{"compound": "Ba₃(CO₃)Cl₄", "space_group": "Pnma", "method": "DFT (r2SCAN)", "density [g/cm3]": 4.07, "energy relative to competing phases [meV/atom]": -8, "cohesion energy [eV/atom]": 5.23}
{"compound": "Sc₂Mn₃Al", "space_group": "C2", "method": "DFT (r2SCAN)", "density [g/cm3]": 4.42, "energy relative to competing phases [meV/atom]": 11, "cohesion energy [eV/atom]": 3.82, "DOS at the Fermi level [per eV per atom]": 0.97}
{"compound": "Zn₂SiO₄", "space_group": "I4̄2d", "method": "DFT (r2SCAN)", "density [g/cm3]": 4.67, "energy relative to competing phases [meV/atom]": 16, "cohesion energy [eV/atom]": 4.96, "experimental value": "Zn2SiO4 (willemite, R-3): density = 4 g/cm³ (specific gravity)"}
{"compound": "ordered In₀.₇₅Ga₀.₂₅P", "space_group": "P4̄3m", "method": "DFT (r2SCAN)", "density [g/cm3]": 4.60, "energy relative to competing phases [meV/atom]": 19, "cohesion energy [eV/atom]": 3.34}
{"compound": "TlUO₂(HSeO₃)(SeO₃)", "space_group": "P2₁/c", "method": "DFT (r2SCAN)", "density [g/cm3]": 5.63, "energy relative to competing phases [meV/atom]": -39, "cohesion energy [eV/atom]": 4.55}
{"compound": "Cu3PS4", "space_group": "Pmn21", "method": "DFT (r2SCAN)", "density [g/cm3]": 4.24, "energy relative to competing phases [meV/atom]": -64, "cohesion energy [eV/atom]": 3.73}
{"compound": "Al3Se2S2", "space_group": "C2/m", "method": "DFT (r2SCAN)", "density [g/cm3]": 3.78, "energy relative to competing phases [meV/atom]": 176, "cohesion energy [eV/atom]": 4.01, "DOS at the Fermi level [per eV per atom]": 0.20}
{"compound": "BeZnGe₂Sb₄", "space_group": "I4̄2m", "method": "hybrid DFT (HSE06)", "density [g/cm3]": 5.47, "energy relative to competing phases [meV/atom]": 29}
{"compound": "Al2SbAs", "space_group": "I-42d", "method": "DFT (r2SCAN)", "density [g/cm3]": 4.01, "energy relative to competing phases [meV/atom]": 20, "cohesion energy [eV/atom]": 3.58}
{"compound": "Pd₄GeSb", "space_group": "Pnma", "method": "DFT (r2SCAN)", "density [g/cm3]": 10.51, "energy relative to competing phases [meV/atom]": 13, "cohesion energy [eV/atom]": 4.28, "DOS at the Fermi level [per eV per atom]": 0.31}
{"compound": "Ba₆Sb₃O", "space_group": "Cmc2₁", "method": "r2SCAN+rVV10", "density [g/cm3]": 4.58, "energy relative to competing phases [meV/atom]": 118, "cohesion energy [eV/atom]": 3.95, "DOS at the Fermi level [per eV per atom]": 0.25}
{"compound": "Ir₇Pt", "space_group": "R3̄m", "method": "r2SCAN+rVV10", "density [g/cm3]": 22.51, "energy relative to competing phases [meV/atom]": 18, "cohesion energy [eV/atom]": 7.39, "DOS at the Fermi level [per eV per atom]": 0.99}
{"compound": "Ba₆PtCu", "space_group": "R3̄", "method": "DFT (r2SCAN)", "density [g/cm3]": 4.36, "energy relative to competing phases [meV/atom]": 32, "cohesion energy [eV/atom]": 2.99}
{"compound": "Ca₅Bi₃", "space_group": "P6₃/mcm", "method": "r2SCAN+rVV10", "density [g/cm3]": 5.37, "energy relative to competing phases [meV/atom]": 12, "cohesion energy [eV/atom]": 3.38, "DOS at the Fermi level [per eV per atom]": 0.10}
{"compound": "Sr4As2O", "space_group": "I4/mmm", "method": "r2SCAN+rVV10", "density [g/cm3]": 4.52, "energy relative to competing phases [meV/atom]": -43, "cohesion energy [eV/atom]": 4.27}
{"compound": "BaMgF₄", "space_group": "Cmc2₁", "method": "r2SCAN+rVV10", "density [g/cm3]": 4.65, "energy relative to competing phases [meV/atom]": 8, "cohesion energy [eV/atom]": 5.32, "experimental value": "density = 4.539 g/cm³ (orthorhombic, 293 K, X-ray density)"}
{"compound": "B₆P", "space_group": "R3̄m", "method": "DFT (r2SCAN)", "density [g/cm3]": 2.61, "energy relative to competing phases [meV/atom]": -187, "cohesion energy [eV/atom]": 6.12, "experimental value": "density = 2.6 g/cm³ (crystal or theoretical maximum density)"}
{"compound": "PrSeBr", "space_group": "P2₁/c", "method": "r2SCAN+rVV10", "density [g/cm3]": 5.33, "energy relative to competing phases [meV/atom]": 20}
{"compound": "Bi2MgSe4", "space_group": "R-3m", "method": "r2SCAN+rVV10", "density [g/cm3]": 6.74, "energy relative to competing phases [meV/atom]": 12, "cohesion energy [eV/atom]": 3.25}
{"compound": "Ag₃Te₂S", "space_group": "Cmcm", "method": "r2SCAN+rVV10", "density [g/cm3]": 6.40, "energy relative to competing phases [meV/atom]": 53, "cohesion energy [eV/atom]": 2.96, "DOS at the Fermi level [per eV per atom]": 0.29}
{"compound": "SrZn₂BeO₄", "space_group": "I4̄2m", "method": "DFT (r2SCAN)", "density [g/cm3]": 5.40, "energy relative to competing phases [meV/atom]": 93, "cohesion energy [eV/atom]": 4.69}
{"compound": "Li₃YSb₂", "space_group": "P3̄m1", "method": "DFT (r2SCAN)", "density [g/cm3]": 4.57, "energy relative to competing phases [meV/atom]": -15, "cohesion energy [eV/atom]": 3.30}
{"compound": "HfTe5", "space_group": "Cmcm", "method": "vdW-DF3-opt2", "density [g/cm3]": 6.84, "energy relative to competing phases [meV/atom]": -1, "DOS at the Fermi level [per eV per atom]": 0.08, "experimental value": "density = 6.806 g/cm³ (298 K, pycnometry)"}
{"compound": "Na₁₃Cd₂", "space_group": "P1̄", "method": "r2SCAN+rVV10", "density [g/cm3]": 1.76, "energy relative to competing phases [meV/atom]": 29, "cohesion energy [eV/atom]": 1.15, "DOS at the Fermi level [per eV per atom]": 0.43}